First-principles data

BiTeSe4 in P-1, Pb substituting for Bi, 1 in 6 | DFT-LDA | density of states within about 0.4 eV of the Fermi energy: 0.543 states/eV per atom
KH in Fm-3m, neutral H vacancy, 32-atom cell | PBE0@PBE | calculated maximum gap around the Fermi energy: 2.813 eV | calculated HOMO-LUMO gap: 1.753 eV | total spin moment ms of the cell: 1 Bohr magnetons | maximum spin magnetic moment on a single atom: 0.010 Bohr magnetons
SrCuS2 in Cmcm, (001) facet, 6.8 Å thick film | r2SCAN meta-GGA | density of states within about 0.2 eV of the Fermi energy: 0.861 states/eV per atom
Cr2B in I4/mcm, (101) surface, 11.4 Å film | DFT-LDA | calculated electronic band gap: 0.00 eV; vs observed: bulk Cr2B (tetragonal, I4/mcm): band gap 0 eV (metallic, no gap)
Mg3Zn5Se4Te4 in Pm, bromine atom occupying a tellurium lattice site (site 3 of 4), 1 in every 8 substituted | r2SCAN+rVV10 (remark: doubtful: it includes the strain energy of another functional's geometry) | ΔE_sub: 0.77 eV
Sb3AsSe8 in Cm | HSE06+D3(BJ) | calculated electronic band gap: 1.03 eV
RhBiSe in P2_13 | optB86b-vdW | calculated electronic band gap: 0.25 eV
SnGe2Si4 in C2, phosphorus atom occupying a silicon lattice site (site 2 of 8), 1 in every 16 substituted | r2SCAN meta-GGA | a-axis length: 5.686 angstrom | lattice parameter b: 39.25 angstrom | unit-cell edge length c: 4.030 angstrom | doped-site bond distance d_avg, averaged over the 4 nearest neighbours: 2.393 angstrom | volume change per atom: -0.481 %
Ti4Co7Ge6 in Im-3m, Sc substituting for Ti, 1 in 8 | r2SCAN meta-GGA | a-axis length: 7.612 angstrom | doped-site bond distance d_avg, averaged over the 12 nearest neighbours: 2.750 angstrom | volume change per atom: 0.851 %
AuPd2InSn2 in P-3m1, (11-20) facet, 4.6 Å thick film | r2SCAN meta-GGA | density of states within about 0.2 eV of the Fermi energy: 0.406 states/eV per atom
MgCd2Hg2Te5 in R3m, (11-20) facet, 9.2 Å thick film | r2SCAN+D4 (remark: doubtful: it includes the strain energy of another functional's geometry) | surface formation energy: 0.31 J/m^2
FeCr2Se4 in C2/m, (110) facet, 10.2 Å thick film | PBEsol+DMFT | calculated electronic band gap: 0.00 eV